DFT results

Ti₃SiC₂ [P6₃/mmc], vanadium diffusing by the vacancy mechanism, replacing silicon, with a silicon-site vacancy as its partner
functional: RPBE on r2SCAN geometries
remark: not checked against measurements
solute-vacancy binding energy (positive if they attract): -0.02 eV